Crystal	Symmetry	System	Method	Remark	Result
orthorhombic copper gallium manganese selenide Cu$_{2}$GaMnSe$_{4}$	Aem2, orthorhombic	-	PBEsol	not the ground state	density 5.501 g/cm³; mean distance to the nearest neighbour 2.382 Å; lattice constant a 7.809 Å; lattice constant b 7.821 Å; lattice constant c 11.22 Å
tetragonal Cs$_{4}$RbAuO$_{2}$Se	P4/mmm, tetragonal	-	PBEsol	-	elastic constant C33 54.96 GPa; elastic constant C44 5.59 GPa; Poisson's ratio (Hill average) 0.326; longitudinal speed of sound in a polycrystal 2.637 km/s; transverse speed of sound in a polycrystal 1.341 km/s; elastic Debye temperature 136.3 K
TaRhNi4	F-43m	+2% biaxial strain in the (111) plane, other dimensions held	r²SCAN	-	mean distance to the nearest neighbour 2.472 Å; shortest distance from Ta to its first shell of neighbours 2.752 Å; longest distance from Ta to its first shell of neighbours 2.908 Å
orthorhombic ordered Rb$_{0.5}$Na$_{2.5}$As	Immm, orthorhombic	+1% biaxial strain in the (010) plane	HSE06	-	computed band gap 0.4 eV
tetragonal nickel gold antimonide NiAuSb$_{4}$	P4/mmm, tetragonal	-	PET-OMat-S (machine-learned potential)	without LO-TO splitting	top optical phonon 128 cm-1
tetragonal Cs-Cd-Bi compound CsCd$_{4}$Bi$_{3}$	P4/mmm, tetragonal	on the lattice of RbCd4Bi3	r²SCAN	-	mean distance to the nearest neighbour 3.102 Å; mean distance from the Cs site to its 20 nearest neighbours 4.368 Å
cubic K-Ba-Bi compound KBaBi	F$\bar{4}$3m, cubic	-	LDA	without LO-TO splitting	top optical phonon 112 cm-1
cubic Ca-Cu-Bi compound CaCuBi	F$\bar{4}$3m, cubic	-	SOGGA	-	volume 24 Å³/atom
Ta4ZrC4	I4/m	-	PBEsol	-	density of states within about 0.2 eV of the Fermi level 0.428 states/eV per atom
C8H10N2	P21/c	at 8 GPa	non-SCC DFTB+LJ (tight binding)	-	computed band gap 7.7 eV
orthorhombic AlGaS$_{2}$Se	Cmc2$_{1}$, orthorhombic	+0.8% biaxial strain in the (010) plane	HSE06+D3	-	longest distance from Ga to its first shell of neighbours 2.379 Å; strain normal to the (010) plane -0.607 %
SiCl3	R-3	-2.4% biaxial strain in the (0001) plane	HSE06+BSE	-	binding energy of the lowest direct exciton 1.956 eV; energy of the lowest bright exciton 4.590 eV; refractive index at 589 nm with excitons 1.759
orthorhombic sodium lithium manganese oxide Na$_{3}$Li$_{5}$MnO$_{6}$	Cmc2$_{1}$, orthorhombic	-	PBE+U	-	lattice constant a 9.755 Å; lattice constant b 5.910 Å; lattice constant c 12.63 Å
UH2O4	Cmce	-	PBEsol+U+SOC	-	computed smallest direct gap 2.600 eV
tetragonal Y-Cu-Zn-Al compound YCuZnAl$_{2}$	I4mm, tetragonal	-	WC	-	computed band gap 0.0 eV
trigonal Pd-Ni-Au-In compound PdNi$_{3}$Au$_{3}$In$_{3}$	P3m1, trigonal	-	PET-OMat-S (machine-learned potential)	-	elastic constant C44 25.04 GPa; Poisson's ratio (Hill average) 0.403; longitudinal speed of sound in a polycrystal 3.527 km/s; transverse speed of sound in a polycrystal 1.424 km/s; elastic Debye temperature 183.9 K